Computed values

Within HSE06, neutral antisite La on the Ag sublattice (LaAg) in monoclinic Al7Ag2La2Sr (space group C2/m) (36 atoms per supercell) is found to have a density of states N(E) averaged over approximately EF ± 0.4 eV of 0.356 states/eV per atom. Within r2SCAN, ZrCrMo5P4 (space group Amm2) is found to have a density of states N(E) averaged over approximately EF ± 0.4 eV of 0.537 states/eV per atom, a spin polarisation in the vicinity of the Fermi level of 23.38 % and a maximum atom-resolved spin moment of 2.762 Bohr magnetons. Within HSE06, a neutral Zn vacancy (VZn) (site 2 of 4) in trigonal Ga4Zn7Ag (space group P-3m1) (48 atoms per supercell) is found to have a density of states N(E) averaged over approximately EF ± 0.4 eV of 0.292 states/eV per atom. Within LDA, a neutral F vacancy (VF) in cubic RuNaRb2F6 (space group Fm-3m) (30 atoms per supercell) is found to have a density of states N(E) averaged over approximately EF ± 0.4 eV of 0.501 states/eV per atom, a spin polarisation in the vicinity of the Fermi level of -72.69 %, a M_tot per cell of 3.94 Bohr magnetons and a maximum atom-resolved spin moment of 1.780 Bohr magnetons.